First-principles data

1. the Al adatom on Al-terminated D023 Al3Zr(110), ideal cut, lowest-energy termination: RPBE (remark: not checked against measurements) effective formation energy for the stoichiometric composition of the bulk at 300 °C, relative to that bulk 0.29 eV
2. Al vacancy on Al-terminated D513 Cu2Al3(0001), non-reconstructed surface: DFT (PBEsol) (remark: not checked against measurements; another, rearranged cut of this plane is lower; this ideal face wouldn't be stable in equilibrium) effective formation energy for the stoichiometric composition of the bulk at 300 °C, relative to that bulk 1.41 eV
3. Al vacancy on the Al-terminated (0001) surface of P6/mmm Zr<sub>4</sub>Al<sub>3</sub>, most stable termination, unreconstructed: RPBE (remark: not checked against measurements) effective formation energy for the stoichiometric composition of the bulk at 300 °C, relative to that bulk 1.12 eV
4. the Al vacancy on Al-terminated L12 Al3Lu(110), ideal cut, lowest-energy termination: DFT (r2SCAN) (remark: not checked against measurements; this ideal face wouldn't be stable in equilibrium) effective formation energy for the stoichiometric composition of the bulk at 300 °C, relative to that bulk 0.32 eV
5. Al<sub>3</sub>Ni<sub>2</sub> [P-3m1, #164], nickel–aluminum divacancy: DFT (PBEsol) (remark: the same calculation in r2SCAN missed its lab check on diffusion in compounds) effective defect formation energy in the stoichiometric compound at 300 °C 3.10 eV
6. AlPd [P2<sub>1</sub>3, #198], Pd_Al-V_Al pair: DFT (PBEsol) (remark: the same calculation in r2SCAN missed its lab check on diffusion in compounds) effective defect formation energy in the stoichiometric compound at 300 °C 3.29 eV
7. the Ti vacancy on Al/Ti-terminated Cmmm Al2Ti(010), ideal cut, lowest-energy termination, with the a axis shorter than b: DFT (PBEsol) (remark: not checked against measurements; uses lower magnetic states in which it wasn't relaxed) effective formation energy for the stoichiometric composition of the bulk at 300 °C, relative to that bulk 0.37 eV
8. yttrium monosilicide [Cmcm, #63], Si vacancy (V<sub>Si</sub>): RPBE (remark: the same calculation in r2SCAN missed its lab check on diffusion in compounds) effective defect formation energy in the stoichiometric compound at 300 °C 1.92 eV
9. Zr3Al [Pm-3m], interstitial Zr: DFT (PBEsol) (remark: not checked against measurements; its lowest form is Zr on Al's site plus Al interstitial) effective defect formation energy in the stoichiometric compound at 300 °C 4.39 eV, pairing energy for Zr on Al's site and Al interstitial (> 0 is attractive) 0.52 eV
10. the Al adatom on Al/Li-terminated L12 Al3Li(111), top atoms shifted to the lowest form found in the cut's own cell: DFT (r2SCAN) (remark: not checked against measurements; its lowest form is Al on Li's site plus Li adatom; this form of the face wouldn't be stable in equilibrium) effective formation energy for the stoichiometric composition of the bulk at 300 °C, relative to that bulk 0.39 eV
11. Al<sub>3</sub>Hf [I4/mmm, #139], Hf_Al-V_Al pair, Al3Ti-type structure: DFT (r2SCAN) (remark: this method missed its lab check on diffusion in compounds; its lowest form is Hf vacancy plus 2 × Hf on Al's site) effective defect formation energy in the stoichiometric compound at 300 °C 2.45 eV
12. rhodium adatom on the mixed aluminum–rhodium termination of CsCl-type RhAl(110), non-reconstructed surface: DFT (r2SCAN) (remark: not checked against measurements; uses lower magnetic states in which it wasn't relaxed) effective formation energy for the stoichiometric composition of the bulk at 300 °C, relative to that bulk 2.05 eV